First-principles data

LDA+U run on La2YCuO6 in P2/m (remark: doubtful: it includes the strain energy of another functional's geometry) finished: ΔH_mix relative to La₃CuO₆ (P2/m) and Y₃CuO₆ (P2/m) = 38.16 meV/atom